Calculated properties

[LC-ωPBE-D3(BJ)/SMD//B3LYP-D4] Si(NH2)3-NHSi(NH2)3 + HF reaction in water (Si–N bond breaking, silicon nitride cluster model), explicit solvation by 3 further H2O, 1 mol dm⁻³ etchant, by an associative mechanism (remark: this method missed its lab check): Gibbs energy of the reactant complex relative to the separated reactants (25 °C) = -18.6 kJ/mol, Gibbs energy of the first transition state relative to the separated reactants (Si-F forms, 25 °C) = 15.9 kJ/mol, Gibbs energy of the first intermediate relative to the separated reactants (adduct, 25 °C) = -50.9 kJ/mol, Gibbs energy of the second intermediate relative to the separated reactants (adduct, 25 °C) = -9.9 kJ/mol, Gibbs energy of the third transition state relative to the separated reactants (H transfer, 25 °C) = -1.4 kJ/mol, Gibbs energy of the third intermediate relative to the separated reactants (adduct, 25 °C) = -29.8 kJ/mol
[scalar-relativistic r2SCAN] molybdenum–cadmium neutral-atom pair in isolation, lowest-energy electronic solution found, classical scattering integral over the repulsive part of the pair potential, Cd impact on Mo at rest, energy as E_lab (remark: not checked against measurements): nuclear stopping cross section (at 217 eV) = 554 eV Å², nuclear stopping cross section (at 651 eV) = 1040 eV Å², nuclear stopping cross section (at 2172 eV) = 1970 eV Å², nuclear stopping cross section (at 6515 eV) = 3220 eV Å²
[rev-vdW-DF2] Al(CH3)3 adsorbed on Al-terminated θ-CuAl2(001) precovered with 1.6 acac per nm², 1.83 nm² cell, acac: acetylacetonate (remark: the surface itself rearranges): net Bader charge on the adsorbate = -0.02 e, work function change on adsorption = 0.40 eV, highest harmonic wavenumber of the adsorbate = 2985 cm-1
[r2SCAN on HSE06 geometries] wurtzite GaN (P6_3mc), gallium–nitrogen divacancy, charge +3, spin 3/2, about Cs symmetry, nucleus: Ga with 4 N at 1.94 to 1.95 Å, 3.51 Å from the atom with the most spin, mean of 2 alike (remark: a state with opposed spins is lower; the ground state is unsure; the isotropic part lacks core polarization; in a test radical the isotropic part was over 25% off the all-electron value): isotropic ⁶⁹Ga hyperfine coupling a = -4.08 MHz, axial ⁶⁹Ga hyperfine coupling b (A∥ = a + 2b) = 0.22 MHz
[r2SCAN+rVV10//rev-vdW-DF2] MoOF2(ads) → MoOF(ads) + F(ads) on the Mo(321) surface (remark: this method puts whole depositions too far uphill): reaction energy (each species adsorbed separately) = -0.82 eV
[PBEsol (partly with r2SCAN force constants) + T-matrix and Boltzmann transport] zinc-blende GaP (F-43m), Zn on Ga's site, charge -1, no free-carrier scattering, 1e20 defects/cm³ (remark: the same calculation in r2SCAN missed its lab check on dopants that give free carriers; the defect's scattering is probably a little low): lattice thermal conductivity at 300 K (with only the defect's force-constant change) = 83.2 W/(m K)
[rev-vdW-DF2//r2SCAN+rVV10] SiH3(NMe2) adsorbed on aminated monoclinic HfO2(001), with 3.8 bridging NH2 and 3.8 bridging OH per nm², associative (non-dissociative) adsorption at 0.95 nm⁻² (remark: not checked against measurements; the surface is metastable, as it has a lower form): adsorption energy (negative if bound) = -0.48 eV
[transition-state theory on r2SCAN+rVV10] a-Si3N4 with 4.3 NH2/nm² and 4.3 NH/nm², BCl3 adsorbed, 1.16 nm² periodic slab, gas held at 10 Pa (remark: not checked against measurements; includes a surface proton's move; one patch of a glass that a learned potential made; the slab has a lower form): log10 of the equilibrium fractional coverage by the intact molecule, ignoring reactions (250 °C) = 0.0
[PBE0-D3(BJ)//ωB97X-D3(BJ)] the gas-phase ion-pair formation e⁻ + SnH2(CO) → SnH(CO)⁺ + H⁻ + e⁻ (remark: not checked against measurements): thermochemical threshold energy at 0 K = 9.04 eV
[optB88-vdW//rev-vdW-DF2] CH3CH2CH(ads) on Rh(111) (remark: the same calculation in rev-vdW-DF2 missed its lab check; some starts fell apart, so it may be short-lived): formation energy (against CH4(g) and H2(g)) = 1.67 eV
[PBEsol on r2SCAN+rVV10 geometries] perovskite BaTiO3 with 1 Ga for Ti and 1 Nb for Ti in 8 formula units, lowest arrangement found, stress-free, space group Cm, pseudocubic axes a ≤ b ≤ c (remark: not checked against measurements): mean Born effective charge of O along a = -3.02 e, mean Born effective charge of O along b = -3.02 e, mean Born effective charge of O along c = -2.91 e
[r2SCAN-D4//ωB97X-D3(BJ)] gas-phase dissociative electron attachment e⁻ + ZnEt2(NMe3) → ZnEt(NMe3) + C2H5⁻ (remark: not checked against measurements): thermochemical threshold energy at 0 K = 3.07 eV
[r2SCAN+rVV10] clean W(110) surface, Mo(CO)6 adsorbed on a full inhibitor layer of hexanethiol (bound by HexSH → C6H13S* + ½ H2; 6.1 per nm²), less one molecule per cell,, A = 1.48 nm² per cell (remark: not checked against measurements; the reference layer relaxed to a lower form): molecular adsorption energy (negative if bound) = -0.49 eV
[r2SCAN+rVV10] freestanding (001)-oriented film of SnO2 in the α-PbO2 structure (Pbcn, 6 cation layers thick), clean slab, indexed to a 4.7 × 5.7 × 5.2 Å bulk cell (remark: not checked against measurements): effective coordination number in cation layer 1 (counted from the surface, mean of both faces) = 4.8, effective coordination number in cation layer 2 (counted from the surface, mean of both faces) = 5.9, effective coordination number in cation layer 3 (counted from the surface, mean of both faces) = 6.0
[r2SCAN+rVV10] α-cristobalite SiO2(101) with 4.9 single silanols per nm², reaction O-H* + Mn(EtCp)2 → O-Mn(EtCp)* + EtCpH (first ligand exchange), 1.63 nm² cell (remark: not checked against measurements; the gas's spin state is unsure): adsorption energy before reaction (negative if bound) = -1.35 eV, reaction energy (from the separated reactants to the separated products) = -0.24 eV, reaction energy (from the separated reactants to the separated products, at the best site found) = -0.76 eV, reaction energy (from the separated reactants to the adsorbed products, before desorption) = -1.36 eV
[r2SCAN+rVV10] NH2 on an initially clean (110) surface of In0.5Ga0.5As, associative (non-dissociative) adsorption at 0.69 nm⁻² (remark: the alloy is an ordered stand-in): deformation energy of the surface = 1.21 eV, deformation energy of the adsorbate = 0.04 eV, interaction energy of the deformed adsorbate and surface = -3.08 eV, nonlocal dispersion term of the adsorption energy = -0.10 eV, zero-point energy change on adsorption = 0.16 eV, highest harmonic wavenumber of the adsorbate = 3600 cm-1